1. am-Ga2O3, O atom (of a hydroxyl; neighbours Ga at 1.87 Å (which has 4 O), Ga at 1.95 Å (5 O); H at 1.002 Å; 1.0 Å from the defect) at interstitial H (charge +1; as a hydroxyl; nearest metals Ga at 2.4 Å, Ga at 2.4 Å, Ga at 2.7 Å, Ga at 2.7 Å and Ga at 2.7 Å): HSE06 ΔSCF on r2SCAN geometries (remark: a learned potential made the glass; without the cell's charged background, about 0.2 eV higher per unit of positive charge) core-level O 1s binding-energy shift (relative to its element's mean in the defect-free film) 1.03 eV
2. Si4O5N2 on (001)-oriented Si, O atom (bonded to 2 Si at 1.64 Å with an angle of 154°; 2.6 Å from the defect's centre; 3.5 Å into the amorphous Si4O5N2 from the interface) at an O vacancy (charge 0; 4.8 Å into the amorphous Si4O5N2 from the interface) in a stack: r2SCAN ΔSCF on HSE06 geometries (remark: atoms' shifts narrowly missed their lab check; one small model of the interface) core-level O 1s binding-energy shift (relative to the mean line inside the amorphous Si4O5N2 without the defect) -0.25 eV
3. a-HfO2/a-SiO2 stack, O atom (bonded to 1 Si at 1.63 Å and 1 Ti at 1.78 Å with an angle of 170°; bonded to the added Ti; 0.6 Å into the amorphous SiO2 from the interface) at Ti on Hf's site (charge 0; 0.4 Å into the amorphous HfO2 from the interface) in a stack: r2SCAN ΔSCF on HSE06 geometries (remark: atoms' shifts narrowly missed their lab check; one small model of the interface) core-level O 1s binding-energy shift (relative to the same atom without the defect) -0.29 eV
4. amorphous In-Ga-Zn oxide (In:Ga:Zn = 1:3:6), O atom (of a hydroxyl; neighbours Zn at 1.94 Å (which has 4 O), Zn at 2.07 Å (3 O), Ga at 2.34 Å (5 O); H at 0.979 Å; 0.98 Å from the defect) at interstitial H (charge -1; as a hydroxyl; nearest metals Zn at 2.4 Å, Zn at 2.5 Å, Ga at 2.8 Å, Ga at 2.9 Å and Zn at 2.9 Å): LAK ΔSCF on r2SCAN geometries (remark: a learned potential made the glass; it may ionize in a larger cell; metals trap two of the electrons, and in HSE06 such forms are almost never as stable as charge +1; without the cell's charged background, about 0.2 eV higher per unit of positive charge) core-level O 1s binding-energy shift (relative to its element's mean in the defect-free film) 0.77 eV